Computed values

| compound | case | functional | remark | result |
|---|---|---|---|---|
| Au diffusion along the coincidence interface of Rh(111) with Al-terminated α-Al2O3(0001) | matched at 3:1 surface cells, rotated by 30°, Al2O3 strained by -2.2% and -2.2% | r2SCAN meta-GGA | this method missed its lab check; an idealized interface; the cell's two interfaces act on each other across the thin layer | substitutional gold energy relative to the most stable gold state there 0.00 eV; energy of the Au_Rh–v_Rh pair above the most favourable Au configuration there 0.83 eV |
| Au diffusion along the coincidence interface of Rh(111) with Ti-terminated TiN(111) | matched at 16:13 surface cells, rotated by 13.9°, TiN strained by -0.4% and -0.4% | r2SCAN meta-GGA | this method missed its lab check; an idealized interface | substitutional gold energy relative to the most stable gold state there 0.00 eV |
| grain boundary diffusion of Au along the Σ5 (310)[001] symmetric tilt grain boundary in fcc Rh | - | DFT (PBEsol) | the same calculation in r2SCAN missed its lab check | substitutional gold energy relative to the most stable gold state there 0.00 eV; energy of the Au_Rh–v_Rh pair above the most favourable Au configuration there 1.19 eV; energy of the Au interstitial/interstitialcy relative to the lowest-energy Au configuration there 1.11 eV |